First-principles data

| Compound | Space group | Case | Theory | Remark | Result |
|---|---|---|---|---|---|
| (CH3)3CNH2 on Mo(110) with 3.6 preadsorbed PF3 per nm² | - | 1.12 nm² cell | optB88-vdW//rev-vdW-DF2 | the same calculation in rev-vdW-DF2 missed its lab check on clean surfaces | ΔE_ads (negative for stable adsorption) -1.88 eV; change in adsorption energy relative to the clean surface (positive = weaker binding) -0.48 eV |
| α-cristobalite SiO2(101) with 4.9 single silanols per nm² | - | band of the O-H stretch of hydrogen-bonded OH bonded to Si (one mode per cell) at the reacting site after the step O-H* + RuCp2 → O-Ru(C5H5)* + CpH, 1.6 nm² cell | r²SCAN+rVV10 | such values missed their lab check in r2SCAN+rVV10; the product may have lower forms | band position (harmonic approximation) 3530 cm⁻¹; ν̃_harm with H replaced by ²H 2574 cm⁻¹ |
| bare wurtzite ZnO(10-10) | - | ordered monolayer of the phosphonic acid C8H19O3P (R-PO(OH)2 → RPO3H* + H*, R = octyl, H* on a surface anion), 3.98 molecules per nm², 2 per cell | rev-vdW-DF2 | this kind of calculation missed its lab check; such changes were mostly too negative; a proton has passed between the heads, so the equation gives their average form | coating-induced vacuum level shift without band bending -0.29 eV |
| reduced-density amorphous InGaZnO4 (ρ = 5.24 g cm⁻³) | - | Ga atom (bonded to 4 O; 2.43 Å from the defect) at interstitial H (charge -1; as a hydroxyl; nearest metals Ga at 2.4 Å, Zn at 2.5 Å, Zn at 2.5 Å, In at 2.6 Å and In at 3.1 Å) | r2SCAN | such values missed their lab check; a learned potential made the glass; metals trap two of the electrons, and in HSE06 such forms are almost never as stable as charge +1; includes a lasting rearrangement of the glass | C_Q(⁷¹Ga) 17.8 MHz; quadrupolar asymmetry 0.06 |
| hydroxylated alpha-Al2O3 (0001) carrying 15.3 × 10¹⁴ bridging OH/cm² | - | band of the skeletal bend at C bonded to three C and Hf (mixed with the skeletal bend at CH bonded to two C and Hf; one mode per cell) at the reacting site after the step O-H* + Hf(MeCp)2Me(OMe) → O-Hf(MeCp)2(OMe)* + CH4, 1.4 nm² cell | PBEsol | such values missed their lab check in r2SCAN+rVV10; the product may have lower forms | band position (harmonic approximation) 610 cm⁻¹ |
| iridium (Ir) | Fm-3m, no. 225 | N on an interstitial site at the 90° (edge) 1/2⟨110⟩ dislocation, Burgers vector 1/2⟨110⟩, line along ⟨112⟩, glide plane (111), one defect per 9.4 Å of line | PBEsol | - | N nearest-neighbour distance at the dislocation core 1.92 angstrom; Löwdin atomic charge of N at the dislocation core -0.60 e; distance from the dislocation core center to the most stable site 3.3 angstrom; ΔV/V (Voronoi) of its most favorable site in the clean core 6.2 % |
| gas-phase dissociative electron attachment e⁻ + TiPhCl3 → TiCl3⁻ + Ph | - | - | PBE0-D3(BJ)//ωB97X-D3(BJ) | not checked against measurements | reaction threshold energy from thermochemistry at 0 K 0.54 eV |
| Hg3Zr | Pm-3m, no. 221 | r2SCAN structure | LAK | the lattice has imaginary phonons at 295 K in one or more functionals | ballistic-limit conductance per cross-sectional area, current crossing the (001) plane 0.627 ×10¹⁵ S/m²; ballistic-limit conductance per cross-sectional area, current crossing the (110) plane 0.671 ×10¹⁵ S/m²; ballistic-limit conductance per cross-sectional area, current crossing the (111) plane 0.683 ×10¹⁵ S/m² |
| aqueous Al-O scission with HBr as the etching species (Al(OH)2(H2O)-OAl(OH)2(H2O) cluster for Al2O3) | - | 3 further explicit waters, etchant at 1 mol/L, its parts already together, an alternative to the lowest path found, a path on which the metal first binds the new group | ωB97M-V/SMD//B3LYP-D4 | this method missed its lab check; the metal has fewer neighbors than in many solids, so may react far more easily than its film; the metal may hold too few waters; ωB97M-V's barriers on metals are below measured ones; forms with a further bridge, which can be much lower, were left out | effective activation Gibbs energy at 25 °C (maximum rise above the lowest preceding minimum, reactants included) 50.4 kJ mol⁻¹ |
| organosilicate glass (SiCOH) with CH2 as a quarter of its bridges (modelled as Si32C16O48H32) | - | one Ar atom | rev-vdW-DF2 on r²SCAN+rVV10 geometries | not checked against measurements; the glass is a bond-switching model | median of ETS − E_gas for permeation over 5 cells (TS: highest point of the easiest path through the glass, gas: free-gas reference state) 0.81 eV; median diffusion activation energy ED (5 cells, maximum along the most favourable pathway through the glass, measured from the most stable site) 1.02 eV |
| gaseous WF3 | - | name: tungsten trifluoride | r²SCAN-D4//ωB97X-D3(BJ) | the doublet is spin-contaminated, so the true gap may differ much; a ground state's spin is unsure | doublet-state electronic energy with respect to the quartet state 0.17 eV |
| SiO2/4H-SiC(11-20) interface | - | Si atom (bonded to 3 O at 1.63 to 1.64 Å and 1 Si at 2.46 Å; 1.4 Å from the defect's centre; 3.8 Å into the amorphous SiO2 from the interface) at an O vacancy (charge 0; 4.0 Å into the amorphous SiO2 from the interface) in a stack | PBEsol ΔSCF on HSE06 geometries | atoms' shifts narrowly missed their lab check; one small model of the interface; the frozen core made Si's shifts 12% too large in test molecules | Si 2p chemical shift relative to the same atom in the absence of the defect -0.55 eV; Si 2p core-level shift in the initial-state approximation, with respect to the same atom in the absence of the defect -0.08 eV; core-hole screening contribution to the Si 2p shift with respect to the same atom in the absence of the defect -0.47 eV |
| amorphous In-Ga-Zn oxide (In:Ga:Zn = 4:1:1) | - | O atom (bonded to 3 In and 1 Zn; 3.70 Å from the defect) at an O vacancy holding one H (charge -1; as H on metal; the missing O was bonded to 3 In and 1 Zn; nearest metals Zn at 1.6 Å, In at 2.1 Å, In at 2.2 Å, In at 3.6 Å and In at 3.7 Å) | r2SCAN | not checked against measurements; a learned potential made the glass; it may ionize in a larger cell; metals trap two of the electrons, and in HSE06 such forms are almost never as stable as charge +1; includes a lasting rearrangement of the glass; without the cell's charged background, about 0.2 eV higher per unit of positive charge; with the core hole its sign may differ | initial-state O 1s core-level binding energy shift relative to the O average in the defect-free film 0.02 eV; initial-state ΔBE(O 1s) vs. the same atom without the defect -0.41 eV |
| reaction in water of the HF2⁻ anion with the silicon nitride model compound Si(OH)3-NHSi(OH)3 to break the Si–N bond | - | 3 further explicit waters, etchant at 1 mol/L, associative path | PBE0-D3(BJ)/SMD//B3LYP-D4 | this method missed its lab check; the change with temperature is unreliable; ωB97M-V's Si-N barriers are far below those from measured etch rates | log10(k_Eyring/s⁻¹) per bond at 80 °C with 1 mol/L etchant 4.3 |
| bare Cu(111) versus methylated amorphous SiO2 (a model of SiOCH), with 2.8 Si-CH3 and 1.4 OH per nm² | - | initial uptake of RuO4 after the inhibitor CF3COOH (100 Pa; a full layer wherever it stays), precursor at 10 Pa | transition-state theory on rev-vdW-DF2//r²SCAN+rVV10 (no better than guessing on published processes) | this method missed its lab check on sticking probabilities; first steps on ideal surfaces, not a film's selectivity; one patch of a glass that a learned potential made; the slab may have a lower form; this approach missed its lab check on selectivity; uptake on Cu(111) may be too low; uptake on SiOCH may be too low | log10[uptake rate on Cu(111) / uptake rate on SiOCH] at 350 °C 10.6 |
| charge-compensated Y/Sc co-doped polar orthorhombic HfO2 (Pca2_1) with Y on 3.12% and Sc on 3.12% of cation sites and vacancies on 1.56% of O sites | - | stress-free, one quasi-random Hf30YScO63 cell | PBEsol | not checked against measurements | mean electronic dielectric constant 5.07 |